With HSEsol, we obtain for the (1 0 0) face of Al<sub>2</sub>BP<sub>2</sub>As in I-4m2, No. 119 (7.3 Å slab) a calculated E<sub>g</sub> of 0.8 eV.

Calculations on the (1 0 0) face of ordered Hf<sub>0.5</sub>Zr<sub>0.5</sub>AsS in Imm2, No. 44 (5.3 Å slab) with PBEsol yield a workfunction of 3.6 eV.